Computed values

Crystal  Space group  Case  Theory  Remark  Result  experiment
CaGa2  Fd-3m  -  r²SCAN  -  cell volume per atom 20 Å3/atom  -
Mo2Nb  #164  +2.4% equibiaxial strain in (0001)  rSCAN  -  calculated Eg 0.0 eV  -
Sn2GeC  #156  -  rSCAN  doubtful: it includes the strain energy of another functional's geometry  E_f 0.7 eV atom⁻¹  -
Sr2NiTeO6  I4/m  -  GGA-PBEsol  not the ground state  largest single-site spin moment (m_max) 1.569 μ_B  -
W2VN3  #38  [010], [100] shear strain component = +6.75%  r²SCAN  -  DOS near EF (about ±0.2 eV) 0.496 states/eV per atom; strain-induced change in total energy 24.13 meV/atom; shear stress τ 11.57 GPa  -
TiSiC2  #156  +1% equibiaxial strain in (0001)  r²SCAN  -  cell volume per atom 12 Å3/atom  -
ScBiFe2O6  R3  -  RPBE  -  cell volume per atom 12 Å3/atom  -
aluminum niobate  #60  -  SevenNet-0 (machine-learned potential)  -  wavenumber of the lowest-lying optical phonon at the Brillouin zone centre (negative if imaginary) 73.56 cm^-1  -
InTl2LiF6  #225  uniaxial strain ε = +2% along [001]  GGA-PBE  -  density 6.768 g/cm^3; average distance from each atom to its closest neighbor 2.298 angstrom; minimum first-shell distance around In 2.119 angstrom; longest In–X distance (X = first-shell neighbor) 2.120 angstrom; strain averaged over the two transverse directions -0.838 %  -
titanium dioxide  #136  lattice parameters set to SnO2 values  GGA-PBEsol  -  G_Hill 74.22 GPa; Young's modulus (Voigt–Reuss–Hill average) 173.2 GPa; C11 133.7 GPa; C12 21.56 GPa; C13 79.29 GPa  unstrained TiO2 (rutile, P42/mnm): shear modulus 112.4 GPa (298 K, isotropic average), Young's modulus 290 GPa, C11 266 GPa (single crystal), C12 177.96 GPa (single crystal, 298 K), C13 146.6 GPa (single crystal)
In3GaAsSb3  Amm2  -  GGA-PBEsol  -  calculated Eg 0.0 eV  -
Cd6S3Se2Te  #8  uniaxial strain ε = +0.8% along [010]  GGA-PBEsol  -  strain-induced change in total energy 0.195 meV/atom; σ_uniaxial (tensile > 0) 0.361 GPa  -
wurtzite cadmium selenide  #186  -  GW (G0W0@PBE)  -  calculated Eg 1.3 eV  band gap 1.74 eV (α, 298 K)
bayerite H3AlO3  P21/c  -1% biaxial strain in the (100) plane  PBE+D3(BJ)  -  strain-induced change in total energy 1.348 meV/atom; average of the two in-plane principal stresses (tension taken as positive) -2.332 GPa  -
ZnGeBr6  -  sheet  HSE06@PBE  -  E_vac − E_CBM 5.1 eV  -
AlBN2  #187  -  r²SCAN+D3(BJ)  -  cell volume per atom 12 Å3/atom  -